Computed values

- Fe4ZnGa (space group C2/m), (110) surface, 10.5 Å film: HISS calculated bandgap 0.00 eV
- MgCdIn₄O₈ (space group R3m), neutral native magnesium interstitial (Mgᵢ), 28-atom host supercell, chemical potentials taken from the elemental phases: PBEsol formation energy E_f -0.19 eV
- Hf₂Mo₃Si (space group P6₃/mmc): HSE06 density of states within about 0.4 eV of the Fermi energy 0.575 states/eV per atom
- YTaN₂O(1 0 0) surface (space group Pnma), 8.5 Å slab: r2SCAN EA 3.56 eV
- 6H-BaRuO₃, substitutional tin impurity at the ruthenium site (Sn_{Ru}) (site 2 of 2), on 1 of 6 sublattice sites: MACE-MPA-0 (machine-learned potential) substitution energy -1.64 eV
- Ag2CrO2 (space group P-3m1), (10-10) surface, 5.0 Å film: r2SCAN+SOC surface formation energy 1.21 J/m2
- diamond-cubic Ge (space group Fd-3m): PBEsol incompressibility 68 GPa; vs measured: bulk modulus 77.2 GPa
- TiCo₂Al₂ (space group I4mm): PBEsol E_form -0.51 eV/atom
- Sn₃Ge₇Si₆ (space group Cm), neutral germanium-on-silicon antisite defect (Ge_{Si}) (site 6 of 6), 48-atom host supercell, chemical potentials taken from the elemental phases: rev-vdW-DF2 (remark: doubtful: it includes the strain energy of another functional's geometry) formation energy E_f -0.05 eV
- MoIr₂Al (space group P4/mmm): r2SCAN+SOC E_form -0.66 eV/atom
- Ta₃NbS₁₀ (space group P1): GW (G₀W₀@PBE) calculated bandgap 0.96 eV
- TiPdIn (space group P-62m), (10-10) surface, 17.6 Å film: HSE06 density of states within about 0.2 eV of the Fermi energy 0.248 states/eV per atom, spin polarization near the Fermi level 9.27 %, largest local spin magnetic moment μ_spin 0.978 μ_B